Calculated properties

DFT-r2SCAN run on V3CoRu2 (P4/mmm) finished: closest V–Co contact distance = 2.51 Å, closest V–Ru contact distance = 2.59 Å
DFT-r2SCAN run on orthorhombic CuZrSnS4 (Imma) finished: S 3p orbital occupancy per atom = 4.7, occupied S 3p band center relative to the Fermi level = -3.89 eV
DFT-r2SCAN run on rhombohedral Sc3FeCo8 (R3m) finished: magnetization M = 1.10 μB/atom
DFT-r2SCAN run on orthorhombic Nb2Pd (Fmmm) finished: elastic tensor component C11 = 230 GPa, elastic tensor component C12 = 183 GPa, elastic tensor component C13 = 162 GPa, elastic tensor component C22 = 270 GPa, elastic tensor component C23 = 115 GPa, elastic tensor component C33 = 323 GPa
r2SCAN+U run on trigonal TlPu2I6 (P-31m) finished: Pu-site μ_spin magnitude (incl. SOC) = 5.15 Bohr magnetons, net spin magnetic moment including spin–orbit interaction = 10.72 μB per formula unit
DFT-r2SCAN run on cubic Y3Ni6Si2 (Im-3m) finished: average volume per atom = 15.1 Å³/atom
r2SCAN+rVV10 run on monoclinic SbAsF8 (P2_1/m) finished: electron density-of-states effective mass = 1.1 m0, effective density of states at the conduction band edge at 300 K = 2.8e+19 cm^-3, energy of the next conduction band above the lowest one = 0.41 eV, hole effective mass mp* = 3.4 m0, DOS effective mass m*_DOS (holes) = 3.8 m0, valence band effective density of states Nv at 300 K = 1.9e+20 cm^-3
DFT-r2SCAN run on Tm6Mn23 (Fm-3m) finished: distance between nearest manganese atoms = 2.58 Å, closest Tm–Mn contact distance = 3.08 Å
DFT-HSE06 run on BaSr3O4 (Cmmm) finished: calculated smallest valence-to-conduction band separation at the same k-point = 4.16 eV, calculated Eg^SOC = 4.11 eV
r2SCAN+rVV10 run on Sn3Bi2 (Immm) finished: zz component of the Bi electric-field-gradient tensor in its principal axis system = -26.9 ×10²¹ V/m², quadrupole asymmetry parameter for bismuth = 0.77, magnitude of e²qQ/h at the Bi site = 275 MHz, highest Bi NQR frequency = 43.5 MHz
DFT-r2SCAN run on tetragonal TbV4Fe8 (I4/mmm) finished: bulk modulus = 134 GPa
r2SCAN+rVV10 run on monoclinic Ba8Rh2Ir (C2/m) finished: magnetization M = 0.02 μB/atom
GW (G0W0@r2SCAN) run on chalcopyrite AgGaSe2 finished: QP weight at the VBM = 0.76, quasiparticle residue at the bottom of the conduction band = 0.79
DFT-r2SCAN run on CaGeIrO5 (C2/c) finished: average Bader volume of Ca = 11.8 Å3, average Bader volume of Ge = 7.8 Å3, average Bader volume of Ir = 12.4 Å3, average Bader volume of O = 13.0 Å3
DFT-r2SCAN run on rhombohedral Sc4PdAu2Zn (R-3m) (remark: metallic, and in good metals electrons carry most of the heat) finished: bulk/shear modulus ratio = 2.57, P-wave velocity VP = 4.46 km s⁻¹, transverse elastic wave velocity vt = 2.26 km s⁻¹, vm = 2.53 km s⁻¹, Debye temperature = 283 K, amorphous limit of the lattice thermal conductivity = 0.71 W/(m K)
DFT-r2SCAN run on triclinic C28H10F10 (P-1) finished: r2SCAN band gap without spin-orbit coupling = 2.62 eV